According to DD-PBE0, fluorine incorporated in place of oxygen in an amorphous oxide of In, Ga and Zn in the atomic ratio 2:1:1 (at an O site originally bonded to Zn at 1.98 Å, In at 2.07 Å, In at 2.15 Å, In at 2.28 Å) (remark: a learned potential made the glass; not checked against measurements; one site in one model) has a Fermi level, counted upwards from the conduction band minimum, at which the ion takes two electrons and parts into a neutral O vacancy and a distant ion (charge +1) of 0.15 eV.
According to RPBE on rescaled r2SCAN geometries, an unsupported (001) film with a thickness of 4.1 nm, made of TaAs [I4_1md] (28 atomic layers, unlike faces with the top one Ta-terminated) (remark: not checked against measurements; the relaxation wasn't fully converged) has a formation energy per atom relative to the parent bulk crystal at 0 K of 0.103 eV per atom and an excess energy normalized by the nominal surface area at 0 K of 1.91 J/m2.
At the r2SCAN molecular dynamics level, the recoil ejection of AlCl from the surface of initially bare Al(110), then modified (added Cl: 1.1 per nm²) (kick along the outward normal to the group fragment of 1 Al and 1 Cl as a whole, which has 7 Al-Al bonds to the surface and whose Al lies 2.15 Å below the highest atom, 0.90 nm² cell at 0 K, one trajectory after a recoil of 2.704 eV) shows a greatest force pulling the fragment of 1 Al and 1 Cl back of 1.35 eV/Å, a rise of the fragment of 1 Al and 1 Cl at the greatest force of 0.92 Å, an angle of its flight from the normal (as the fragment of 1 Al and 1 Cl comes clear) of 1 degrees, a kinetic energy of its lateral motion (as the fragment of 1 Al and 1 Cl comes clear) of 0.00 eV, a kinetic energy of its rotation and vibration (as the fragment of 1 Al and 1 Cl comes clear) of 0.00 eV and a kinetic energy of the slab (as the fragment of 1 Al and 1 Cl comes clear) of 0.13 eV.
At the RPBE-D3//r2SCAN+rVV10 level, adsorbed NbCl5 on a bare monoclinic HfO2 (-111) surface (coverage 0.76 per nm², intact) (remark: not checked against measurements; at best metastable, as a reacted form is lower in r2SCAN+rVV10) shows an adsorption energy E_ads (negative = exothermic) of -2.72 eV.
According to rev-vdW-DF2//r2SCAN+rVV10, EtOH adsorbed on β-Si3N4(10-10) with 4.5 NH2 and 4.5 NH per nm² (coverage 0.76 per nm², intact) (remark: not checked against measurements) has an adsorption energy E_ads (negative = exothermic) of -0.73 eV.
According to PBEsol on HSE06 geometries, a silicon–gallium defect pair (Si(As)–Ga(As)) in zincblende GaAs (charge +1, spin 1, about Cs symmetry, nucleus: As with 4 Ga at 2.45 to 2.48 Å, 3.88 Å from the atom with the most spin, mean of 2 alike) (remark: the ground state is unsure; a mean over unlike nuclei or directions; not a gapped ground state in this method; the isotropic part lacks core polarization; in a test radical the isotropic part was over 25% off the all-electron value) has a ⁷⁵As isotropic hyperfine coupling constant a_iso of 13.0 MHz and a ⁷⁵As anisotropic hyperfine constant b (A∥ = a + 2b) of 6.63 MHz.
According to DD-PBE0, Cl_i defect in amorphous In-Ga oxide, cation ratio In:Ga = 1:2 (at a site where it rests at charge -1 as a chloride ion, with Cl bonded to In at 2.50 Å, In at 2.77 Å, Fermi level at the conduction band minimum, against ½Cl2) (remark: a learned potential made the glass; not checked against measurements; one site in one model; includes a lasting rearrangement of the glass) has a charged-state formation energy (q = -1) of -0.92 eV.
According to ωB97M-V//ωB97X-D3(BJ), the gas-phase dissociative electron attachment e⁻ + MnEt(CO)4 → MnEt(CO)3⁻ + CO (remark: not checked against measurements; the double hybrid and the other functionals disagree) has a thermochemical threshold at 0 K of 0.01 eV.
At the HSE06 on r2SCAN geometries level, a Ga atom (neighbours O at 1.81, 1.83 and 1.85 Å; H at 1.67 Å; nearest metal Ga at 2.83 Å; 1.67 Å from the defect) at an O vacancy holding two H (charge +2; as one H on metal and a hydroxyl; the missing O was bonded to 3 Ga; nearest metals Ga at 1.8 Å, Ga at 1.8 Å, Ga at 2.5 Å, Ga at 3.3 Å and Ga at 3.4 Å) in a-GaZnO (Ga:Zn = 5:1) (remark: such values missed their lab check; a learned potential made the glass) shows a C_Q(⁷¹Ga) of -16.3 MHz and an EFG asymmetry parameter η of 0.14.
According to r²SCAN, a Zn atom (bonded to 4 O; 2.89 Å from the defect) at an O vacancy with one H 2.8 Å away (charge -1; as H on metal; the missing O was bonded to 1 In, 1 Ga and 2 Zn; the metals nearest to the vacant site are Ga at 1.5 Å, In at 1.8 Å, Zn at 2.7 Å, Zn at 2.9 Å and Zn at 3.0 Å) in amorphous indium gallium zinc oxide with an atomic ratio of In:Ga:Zn = 3:1:2 (remark: not checked against measurements; a learned potential made the glass; it may ionize in a larger cell; metals trap two of the electrons, and in HSE06 such forms are almost never as stable as charge +1; without the cell's charged background, about 0.2 eV higher per unit of positive charge; with the core hole its sign may differ) has a ΔEB(Zn 1s, initial state) with respect to the pristine-film Zn average of -0.04 eV and a Zn 1s BE shift (initial state only, same atom, defective minus pristine) of 0.02 eV.
According to RPBE//rev-vdW-DF2, SiHOCH(CH3)2(ads) → SiOCH(CH3)2(ads) + H(ads) on C54-TiSi2(131) (Si/Ti termination, a < b < c) has a forward activation barrier from the adsorbed reactant of 0.61 eV.
At the HSE06 on r2SCAN geometries level, a Ga atom (bonded to 4 O; 3.43 Å from the defect) at an O vacancy with one H 2.2 Å away (charge -1; as H on metal; the missing O was bonded to 2 In and 1 Zn; the metals nearest to the vacant site are Zn at 1.7 Å, In at 2.0 Å, In at 2.4 Å, Zn at 2.9 Å and Ga at 3.5 Å) in amorphous indium gallium zinc oxide with an atomic ratio of In:Ga:Zn = 2:1:2 (remark: such values missed their lab check; a learned potential made the glass; metals trap two of the electrons, and in HSE06 such forms are almost never as stable as charge +1) shows a C_Q(⁷¹Ga) of 15.5 MHz.
At the PBEsol on HSE06 geometries level, a beryllium–phosphorus defect pair (Be(i)–P(N)) in wurtzite GaN (charge +1, spin 1/2, about Cs symmetry, nucleus: N with 4 Ga at 1.93 to 1.95 Å, 2.89 Å from the atom with the most spin) (remark: this charge is never the stable one) shows an isotropic ¹⁴N hfcc of 44.8 MHz, a ¹⁴N dipolar HFCC A_dip (A∥ = A_iso + 2A_dip) of 2.18 MHz, a ¹⁴N quadrupole coupling constant e²qQ/h of 0.06 MHz and a N↑ − N↓ in the atom's Voronoi cell of 0.060 electrons.
According to RPBE//rev-vdW-DF2, the reaction H2O* + O* → 2 OH* on Ir(100) (remark: not checked against measurements) has a ΔEr (each adsorbed species calculated separately) of -0.35 eV.
According to r2SCAN+rVV10, the removal of one surface atom as H2O(g) on 3.3 HF nm⁻² on initially bare hexagonal La2O3(0001) (1.20 nm² cell) (remark: not checked against measurements; a rebuilt layer, which a real surface needn't reach; an upper bound) has an E_removal (easiest site found, any ligands from the surface) of 2.55 eV.
At the DD-PBE0 on HSE06 geometries level, a hafnium–hafnium defect pair (Hf(Al)–Hf(Al)) in theta-Al2O3 (charge +1, spin 1/2, on the Al site with 6 O at a mean 1.93 Å and the Al site with 6 O at a mean 1.93 Å, about Cs symmetry, nucleus: Al with 6 O at 1.84 to 2.01 Å, 3.01 Å from the atom with the most spin, mean of 2 alike) shows a ²⁷Al quadrupolar coupling constant of -1.85 MHz and a N↑ − N↓ in the atom's Voronoi cell of 0.002 electrons.